Computed values

DFT-r2SCAN predicts that Sr2ZnNAs (P21/m) has a ΔHf of -1.00 eV atom⁻¹.
RPA@r2SCAN predicts that KInSe2 (P-3m1) has a ΔHf of -1.03 eV atom⁻¹.
SCAN gives LiTaRuSn (F-43m) a ΔHf of -0.46 eV atom⁻¹.
optB86b-vdW gives MgIr2 (Fd-3m, #227) a ΔHf of -0.16 eV atom⁻¹.
rVV10 predicts that Se2O (C2, #5) (remark: doubtful: it relaxed to a cell whose proportions differ from the given one's by over 8%) has a ΔHf of -0.22 eV atom⁻¹.
SevenNet-0 (machine-learned potential) predicts that AlBAsSb (R3m, #160) (remark: doubtful: it relaxed to a cell whose proportions differ from the given one's by over 8%) has a ΔHf of 0.18 eV atom⁻¹.
SevenNet-l3i5 (machine-learned potential) predicts that KRbAg2ZrTe4 (P2, #3) has a ΔHf of -0.79 eV atom⁻¹.
SevenNet-0 (machine-learned potential) gives La6AlInC2 (Fm-3m, #225) a ΔHf of -0.30 eV atom⁻¹.
DFT-PBEsol gives Cs2Ta2TeSSe4 (P1) a ΔHf of -0.96 eV atom⁻¹.
DFT-PBEsol predicts that Mg2ZnCd3Se4Te2 (Cm, #8) has a ΔHf of -0.65 eV atom⁻¹.
DFT-HSE06 gives Ta2W4Ti (R-3m, #166) a ΔHf of -0.02 eV atom⁻¹.
DFT-HSE06 gives Ba2CrSbO6 (Fm-3m, #225) a ΔHf of -2.35 eV atom⁻¹.
DFT-r2SCAN predicts that Al4AsSb3 (P3m1, #156) has a ΔHf of -0.32 eV atom⁻¹.
DFT-HSE06 predicts that Sc3HfTi2P6 (C2/m, #12) has a ΔHf of -1.48 eV atom⁻¹.
DFT-r2SCAN predicts that Ba2AgSb (R3m, #160) has a ΔHf of -0.73 eV atom⁻¹.
DFT-r2SCAN predicts that Ti2IrGe5 (C222, #21) has a ΔHf of -0.25 eV atom⁻¹.
MACE-MPA-0 (machine-learned potential) predicts that Ba2SrCa (F-43m, #216) has a ΔHf of 0.02 eV atom⁻¹.
DFT-r2SCAN predicts that tetragonal Fe2B has a ΔHf of -0.24 eV atom⁻¹. Experimentally, it has a formation enthalpy of -17 kcal/mol (298 K).
DFT-PBEsol gives ZnY2 (P4/mmm, #123) a ΔHf of -0.23 eV atom⁻¹.
MACE-MPA-0 (machine-learned potential) predicts that Ta2CSn (R-3m, #166) has a ΔHf of -0.41 eV atom⁻¹.
PET-OMat-S (machine-learned potential) gives BaSr3Ag4P2As2 (Cm) a ΔHf of -0.76 eV atom⁻¹.
MACE-MPA-0 (machine-learned potential) predicts that CaNiCN (P4/nmm, #129) has a ΔHf of -0.56 eV atom⁻¹.
DFT-PBEsol predicts that NbPt2 (Immm, #71) has a ΔHf of -0.74 eV atom⁻¹.
PBEsol+D3(BJ) gives CuAuGaBO4 (I-4, #82) (remark: doubtful: it includes the strain energy of another functional's geometry) a ΔHf of -1.17 eV atom⁻¹.